Simulation summary

At the r2SCAN level, cubic perovskite LaAlO3 shows a G-modulus of 144 GPa and a modulus of elasticity of 352 GPa.
According to r²SCAN+rVV10, α-ZrMo2O8 has a G-modulus of 18 GPa and a modulus of elasticity of 46 GPa.
At the r2SCAN level, Ba8PtO2 (space group C2/m) shows a G-modulus of 5 GPa and a modulus of elasticity of 13 GPa.
At the r2SCAN level, Ti4NbSiSb2 (space group I4/mcm) shows a G-modulus of 72 GPa and a modulus of elasticity of 183 GPa.
At the r2SCAN level, Ta2NbPd3 (space group Pmma) shows a G-modulus of 83 GPa and a modulus of elasticity of 220 GPa.
According to r2SCAN, Mg3Ni2Si2 (space group Pbcm) has a G-modulus of 52 GPa and a modulus of elasticity of 131 GPa.
According to r²SCAN+rVV10, BaZnOTe (space group P63mc) has a G-modulus of 25 GPa and a modulus of elasticity of 64 GPa.
According to r²SCAN+rVV10, suredaite (PbSnS3) has a G-modulus of 23 GPa and a modulus of elasticity of 57 GPa.